We ran DFT-r2SCAN on Ga3AuRu2 in P4/mmm and found that its Re ε_r at 633 nm wavelength is 2.0 and its ε_2 at 633 nm is 17. We ran DFT-r2SCAN on In2Rh2Mg3 in R-3m and found that its Re ε_r at 633 nm wavelength is -1.0 and its ε_2 at 633 nm is 13. When Cu2Rh2La3Ge4 in Immm is calculated with DFT-r2SCAN, the Re ε_r at 633 nm wavelength is 2.7 and the ε_2 at 633 nm is 15. When MoTiB in Cmcm is calculated with DFT-r2SCAN, the Re ε_r at 633 nm wavelength is 2.3 and the ε_2 at 633 nm is 28. When Al7Ir4La3 in C2/m is calculated with DFT-r2SCAN, the Re ε_r at 633 nm wavelength is -3.2 and the ε_2 at 633 nm is 22. When Y5BSe4 in I4/m is calculated with DFT-r2SCAN, the Re ε_r at 633 nm wavelength is 1.8 and the ε_2 at 633 nm is 6.1. We ran DFT-r2SCAN on Au6Ag6Ca in Immm and found that its Re ε_r at 633 nm wavelength is -14 and its ε_2 at 633 nm is 6.9. When Al4PuCe in F-43m is calculated with DFT-r2SCAN, the Re ε_r at 633 nm wavelength is -0.54 and the ε_2 at 633 nm is 23. We ran DFT-r2SCAN on PdY4Ge3 in Pmm2 and found that its Re ε_r at 633 nm wavelength is 1.4 and its ε_2 at 633 nm is 16. When Dy2RhSi3 in P63/mmc is calculated with DFT-r2SCAN, the Re ε_r at 633 nm wavelength is 2.7 and the ε_2 at 633 nm is 23. When Ag2AuGe in F-43m is calculated with DFT-r2SCAN, the Re ε_r at 633 nm wavelength is -8.8 and the ε_2 at 633 nm is 30. When Ga2AgSr2 in Amm2 is calculated with DFT-r2SCAN, the Re ε_r at 633 nm wavelength is -6.1 and the ε_2 at 633 nm is 8.9. When V2IrN in R3m is calculated with DFT-r2SCAN, the Re ε_r at 633 nm wavelength is 4.9 and the ε_2 at 633 nm is 38. When ZnNiSc2 in P4/mmm is calculated with DFT-r2SCAN, the Re ε_r at 633 nm wavelength is 0.92 and the ε_2 at 633 nm is 7.7. When Ga10PtY2 in I4/mmm is calculated with DFT-r2SCAN, the Re ε_r at 633 nm wavelength is -2.1 and the ε_2 at 633 nm is 33. When Rh2Mg3Sr in P6/mmm is calculated with DFT-r2SCAN, the Re ε_r at 633 nm wavelength is -2.4 and the ε_2 at 633 nm is 14. When In5Rh in Pmma is calculated with DFT-r2SCAN, the Re ε_r at 633 nm wavelength is -17 and the ε_2 at 633 nm is 31. We ran DFT-r2SCAN on Y3SiS2 in Immm and found that its Re ε_r at 633 nm wavelength is 5.3 and its ε_2 at 633 nm is 7.4. When Pt3IrMg4 in P4/mmm is calculated with DFT-r2SCAN, the Re ε_r at 633 nm wavelength is -14 and the ε_2 at 633 nm is 17. When RhO2 in Pa-3 is calculated with DFT-r2SCAN, the Re ε_r at 633 nm wavelength is 4.7 and the ε_2 at 633 nm is 6.0. When AlSc2YO in P4/mmm is calculated with DFT-r2SCAN, the Re ε_r at 633 nm wavelength is 2.8 and the ε_2 at 633 nm is 26. We ran DFT-r2SCAN on Ga8Y3 in C2/m and found that its Re ε_r at 633 nm wavelength is 7.0 and its ε_2 at 633 nm is 26. When Rh3Zn8 in C2/m is calculated with DFT-r2SCAN, the Re ε_r at 633 nm wavelength is -3.6 and the ε_2 at 633 nm is 15. When Zn3AuNa2 in R-3m is calculated with DFT-r2SCAN, the Re ε_r at 633 nm wavelength is -20 and the ε_2 at 633 nm is 14. We ran DFT-r2SCAN on AlAu4Mg in C2/m and found that its Re ε_r at 633 nm wavelength is -13 and its ε_2 at 633 nm is 9.7. We ran DFT-r2SCAN on IrCa2C2 in P-3m1 and found that its Re ε_r at 633 nm wavelength is -0.99 and its ε_2 at 633 nm is 7.6. When MnRhIr2 in I4/mmm is calculated with DFT-r2SCAN, the Re ε_r at 633 nm wavelength is -14 and the ε_2 at 633 nm is 37. When Fe3SrGe2 in P63/mmc is calculated with DFT-r2SCAN, the Re ε_r at 633 nm wavelength is -3.4 and the ε_2 at 633 nm is 9.6. We ran DFT-r2SCAN on GaV2Ta in P4/mmm and found that its Re ε_r at 633 nm wavelength is 12 and its ε_2 at 633 nm is 27. We ran DFT-r2SCAN on CaMg4Ag2 in Cmmm and found that its Re ε_r at 633 nm wavelength is -17 and its ε_2 at 633 nm is 8.2. We ran DFT-r2SCAN on MgTa2Pd9 in I4/mmm and found that its Re ε_r at 633 nm wavelength is 8.4 and its ε_2 at 633 nm is 30. When AlAg2S3 in Imm2 is calculated with DFT-r2SCAN, the Re ε_r at 633 nm wavelength is 2.2 and the ε_2 at 633 nm is 0.86.